First-principles data

[harmonic transition-state theory on optB88-vdW//rev-vdW-DF2] elementary step cyclo[CH₂CH₂CH₂CH₂CH₂]* → cyclo[CH₂CH₂CH₂CH₂CH]* + H* on the Ru(10-11) surface (remark: the same calculation in rev-vdW-DF2 missed its lab check on barriers): log10(k_1/s⁻¹), forward step, T = 200 °C = 6.8, log10(k_1/s⁻¹), forward step, T = 300 °C = 7.7, log10(k_1/s⁻¹), forward step, T = 400 °C = 8.4, lg(k_rev/s⁻¹) at 300 °C, site-normalised, unit coverages = 5.6, common logarithm of the reaction probability per molecule striking the surface from the gas at 300 °C = -1.6